DFT results

Crystal & Space group & System & Functional & Remark & Result \\
\hline
alpha-quartz SiO2 & P3221 & vacancy of O next to a vacancy of Si, in its lowest form at each charge & HSEsol & depends on the cell's size; not checked against measurements & relaxation volume for q = -2, E$_F$ at the VBM -89.9 Å3; relaxation volume for q = -2, E$_F$ at the CBM -123.2 Å3; ∂E^f/∂ε$_{biax}$, (001) plane, tensile ε > 0, q = -2, E$_F$ = VBM 348 meV/%; minimum ∂E$_{form}$/∂ε over orientations, uniaxial tension along [100] with lateral relaxation, charge state -2, Fermi level at E$_v$ -7 meV/%; strain coefficient of the formation energy (tension positive) for uniaxial loading along [100] with free lateral relaxation, most positive over orientations, charge -2, Fermi level at E$_V$ 380 meV/% \\
amorphous phase of In-Ga-Zn-O with 2:3:1 cation stoichiometry & - & In atom (bonded to 5 O and 1 H; to 7 O without the defect; 2.06 Å from the defect) at an O vacancy with one H 2.9 Å away (charge -1; as H on metal; the missing O was bonded to 2 In and 2 Ga; the metals nearest to the vacant site are Zn at 0.9 Å, In at 2.2 Å, In at 2.4 Å, Ga at 2.6 Å and Zn at 3.4 Å) & r2SCAN & not checked against measurements; a learned potential made the glass; metals trap two of the electrons, and in HSE06 such forms are almost never as stable as charge +1; without the cell's charged background, about 0.2 eV higher per unit of positive charge; with the core hole its sign may differ & In 1s XPS binding energy shift (initial-state approximation) referenced to the mean of all In sites in the defect-free film 0.20 eV; In 1s binding energy shift in the initial-state approximation, relative to the same atom without the defect 0.29 eV \\